Simulation summary

Compound  Symmetry  System  Theory  Result
HfZrRh2Pd2Ag2  Pmmm  1 + 1 superlattice  SCAN  density of states within about 0.4 eV of the Fermi energy 0.265 states/eV per atom
TaMoMnGe  F-43m  -  PBEsol+DMFT  highest long-lived on-site d-electron moment in the paramagnetic (PM) phase 1.391 μ_B; largest instantaneous d-shell moment m_inst 2.344 μ_B; mass enhancement m*/m 2.158
Pd2AgAl  P4/mmm  -  HSE06  density of states within about 0.4 eV of the Fermi energy 0.242 states/eV per atom
TiCo2As2  P-3m1  -  PBEsol+DMFT  computed E_gap 0.00 eV
Ta3Nb3GaPt  R-3  2 + 2 superlattice  vdW-DF-cx  computed E_gap 0.00 eV
Ge-III  -  -  LDA  median of the optical transition energies 1.988 eV
TaSe2  -  nanosheet, two layers, turned 180°, Se over Se  HSEsol  density of states within about 0.2 eV of the Fermi energy 0.470 states/eV per atom
Ir2Rh4Al3Ga3  Pmmm  1 + 1 superlattice  HSE06  computed E_gap 0.00 eV